DFT results

RbLiMoCl₆ [#5]
functional: HSE06
calculated lowest direct bandgap: 1.55 eV

La₅CO₄ [#71]
functional: r2SCAN
wavelength at the reflectance minimum: 400 nm
dip reflectivity R_dip: 15 %

CsAtBr4 [C2/c]
functional: r2SCAN+rVV10
formation enthalpy: -0.87 eV per atom

Y₆AuTe₅ [#12]
functional: r2SCAN+rVV10
Y 4d orbital occupancy per atom: 2.2
occupied Y 4d band center relative to the Fermi level: -2.99 eV
Au 5d orbital occupancy per atom: 9.4
occupied Au 5d band center relative to the Fermi level: -5.36 eV
Te 5s orbital occupancy per atom: 1.6
occupied Te 5s band center relative to the Fermi level: -12.68 eV

Pb2OsO5(OH) [Cm]
functional: r2SCAN
Bader partial charge averaged over Pb sites: 1.49 e
Bader partial charge averaged over Os sites: 2.64 e
Bader partial charge averaged over O sites: -1.04 e
Bader partial charge averaged over H sites: 0.61 e

Ca₃NiGa₃ [#12]
functional: r2SCAN
ρ × λ (worst axis): 57.2 ×10⁻¹⁶ Ω m²

Ca₂PtGa₃ [#8]
functional: r2SCAN
CIELAB lightness L*: 78
a* coordinate in CIELAB color space: -1
CIE 1976 b* coordinate: 0.00
C*ab: 1

LiTaTe₃O₁₂ [#1]
functional: r2SCAN
distance between the nearest tellurium and oxygen atoms: 1.87 Å
distance between the nearest tantalum and oxygen atoms: 1.93 Å
distance between the nearest lithium and oxygen atoms: 1.96 Å